Computed values

## AuNSr6 in C2/m
DFT (LDA) results
electronic DOS in a window of about ±0.2 eV centered on the Fermi energy: 0.699 states/eV per atom

## Br6MoNa2 in R-3
rVV10 results
V/N: 28 Å³ per atom

## MgO2Sr in P4/nmm
DFT-PBEsol results
theoretical bandgap: 3.2 eV

## AlCd4InSi2Sr2 in C2, at a pressure of 0.5 GPa
HISS results
V/N: 24 Å³ per atom

## La4Sc in R-3m, at a pressure of 0.5 GPa
DFT-PBEsol results
theoretical bandgap: 0.0 eV

## CdFeSn in P4/nmm
hybrid DFT (HSE06) results
remark: doubtful: it includes the strain energy of another functional's geometry
formation energy per atom: 0.2 eV per atom

## BrCl2Rb in R-3m
vdW-DF-cx results
conduction-band effective mass: 1.16 m₀

## AlAsInP in R3m, (0001) in-plane biaxial strain of +0.5%
GFN1-xTB (tight binding) results
V/N: 24 Å³ per atom